| Formula | Symmetry | Case | experiment | Method | Remark | Result |
|---|---|---|---|---|---|---|
| titanium monosilicide | R$\bar{3}$m, #166 | at the lattice parameters of TiAl | - | GGA-PBE | - | average nearest-neighbor distance ⟨d$_{NN}$⟩ 2.867 Å; mean Si-site bond distance (CN = 12) 2.875 Å |
| wurtzite gallium nitride | P6$_{3}$mc, #186 | +1% (0001) biaxial strain | unstrained GaN (P63mc): hole mass 0.6 m_e (density-of-states) | AM05 | - | directional harmonic mean hole mass ⟨1/m$_{h}$*⟩⁻¹ 0.383 m0; total energy per atom referenced to zero strain 3.010 meV atom⁻¹; average in-plane normal stress (+ tensile, − compressive) 4.037 GPa |
| hexagonal dicobalt germanide | P6$_{3}$/mmc, #194 | - | - | r²SCAN | doubtful: a missing or small moment may come from starting with too little spin, or none | ΔH$_{f}$ 0.08 eV atom⁻¹ |
| ordered Pd$_{2}$Ge$_{0.5}$Sn$_{0.5}$ | P$\bar{6}$m2, #187 | - | - | GGA-PBEsol | - | V/N 15.6 A^3/atom |
| ordered Sc$_{0.25}$Al$_{0.75}$N | P$\bar{4}$3m, #215 | - | - | PET-MAD-S 1.6 (machine-learned potential) | - | ΔH$_{f}$ -1.61 eV atom⁻¹ |
| bismuth antimonate | Cmmm, #65 | +0.8% (001) biaxial strain | - | GGA-PBEsol | doubtful | electron effective mass 0.70 m0 |
| Mg2HfZrO6 | Fm-3m | - | - | GGA-PBEsol | - | V/N 13.3 A^3/atom |
| Yb2Ti2O7 | Fd-3m | +3% biaxial strain in the (001) plane | unstrained Yb2Ti2O7 (Fd-3m): density 7310 kg/m³ | GGA-PBEsol | - | mass density 7.192 g/cm3; average nearest-neighbor distance ⟨d$_{NN}$⟩ 2.024 Å; min. Ti–1NN distance 1.960 Å; longest Ti bond length in the first coordination shell 1.979 Å; ε$_{zz}$ (z normal to the (001) plane) -1.945 % |
| Ni$_{4}$AgCuSn$_{2}$ intermetallic | R$\bar{3}$m, #166 | uniaxial [0001] strain of +1.5% | - | LDA | - | average DOS within approximately ±0.2 eV of the Fermi level 0.519 states/eV per atom |
| SnGeBi$_{2}$Te$_{5}$ | R3m, #160 | - | - | rev-vdW-DF2 | doubtful: the gap is so narrow that the bands may be inverted | electron effective mass 0.18 m0 |
| hexagonal magnesium diboride | - | - | a = 3.086, c = 3.524 Å (hexagonal), density 2.57 g/cm³ | GGA-PBE | - | lattice parameter a 3.076 Å; length of lattice vector c 3.518 Å; mass density 2.646 g/cm3; average nearest-neighbor distance ⟨d$_{NN}$⟩ 2.017 Å |
| Cd2ZnTe3 | I-4m2 | - | - | GGA-PBEsol | - | V/N 32.0 A^3/atom |